DFT results

With r2SCAN shifted to the HSE06 gap, we obtain for AgRuO3 (#167) a refractive index at 589 nm (E ⊥ c) of 3.93 and a refractive index at 589 nm for light polarized along c of 3.87.
With r2SCAN, we obtain for In3Sn (#139) a Vzz(Sn) of 1.90 ×10²¹ V/m² and an asymmetry parameter η of the Sn EFG tensor of 0.00.
Calculations on Rh2Pt3 (#139) with r2SCAN yield a Rh 4d partial density of states at the Fermi level per eV per Rh atom of 1.49 and a Pt 5d partial density of states at the Fermi level per eV per Pt atom of 1.06.
Calculations on LaCuMgS3 (#11) with r2SCAN yield a mean energy of the filled sulfur 3p states measured from the valence band edge of -3.11 eV.